Within TASK on r2SCAN geometries, GaP (F-43m) with Ge on 1.56% of the Ga sites (3.9×10²⁰ cm⁻³) (periodic array of neutral dopants, at the undoped r2SCAN lattice, no spin-orbit coupling) (remark: not checked against measurements; its carriers are neither clearly free nor bound) is found to have a theoretical mean energy of the minority-spin in-gap impurity band above the valence band maximum of 2.29 eV, a theoretical lower edge of the minority-spin impurity band in the gap relative to the VBM of 2.02 eV, a theoretical in-gap IB maximum, E_max − E_v (minority spin) of 2.38 eV, an occupation of the minority-spin impurity band in the band gap of 44 %, a Ge site-projected character of the minority-spin impurity band (IB) within the bandgap of 23 % and a weight of the minority-spin in-gap impurity band on the neighbors of Ge of 33 %.

Within DFT (r2SCAN), 3C-SiC (F-43m) with Zn on 6.25% of the Si sites (3.0×10²¹ cm⁻³) (periodic array of neutral dopants, at the undoped r2SCAN lattice, no spin-orbit coupling) (remark: not checked against measurements; its carriers are neither clearly free nor bound; the valence band edge is ill-defined) is found to have a theoretical mean energy of the minority-spin in-gap impurity band above the valence band maximum of 0.42 eV, a theoretical lower edge of the minority-spin impurity band in the gap relative to the VBM of 0.15 eV, a theoretical in-gap IB maximum, E_max − E_v (minority spin) of 0.68 eV, an occupation of the minority-spin impurity band in the band gap of 9 %, a Zn site-projected character of the minority-spin impurity band (IB) within the bandgap of 16 % and a weight of the minority-spin in-gap impurity band on the neighbors of Zn of 40 %.